- GaAl3O6 (space group R-3): DFT-r2SCAN shear elastic modulus 145 GPa, tensile modulus 364 GPa
- Cd6Te5S (space group Cm), (0 1 0) slab: r²SCAN+rVV10 valence band maximum below the vacuum level 5.62 eV
- AlP (aluminum monophosphide) (space group Pbca), gap: HSE06, wavelength: 589, thickness: 500: r²SCAN with independent particles and HSE06's gap, at long wavelengths index of refraction n(λ → ∞) at the independent-particle level 2.69, long-wavelength birefringence in the independent-particle approximation 0.034 [experimental value: AlP (F-43m): refractive index = 3.03 (near the band-gap wavelength)]
- GaBe2GeSiN5 (space group Cmc2_1): DFT-HSE06 calculated band gap 4.29 eV
- Ta2Co5Ni (space group Amm2): DFT-r2SCAN volume per atom 11.8 Å³ per atom
- Re2O5F (space group P4/mmm): DFT-r2SCAN density ρ 7.22 g cm⁻³, energy above the convex hull of competing phases -23 meV per atom, cohesive energy (E_coh) 5.63 eV per atom, total DOS at the Fermi energy 0.22 per eV per atom
- InBa4As3Te (space group Cmmm): r²SCAN+rVV10 net magnetic moment μ 0.00 μB per atom
- CuGe6Te7 (space group P-1): r²SCAN+rVV10 density ρ 5.80 g cm⁻³, energy above the convex hull of competing phases 37 meV per atom, cohesive energy (E_coh) 3.31 eV per atom, total DOS at the Fermi energy 0.13 per eV per atom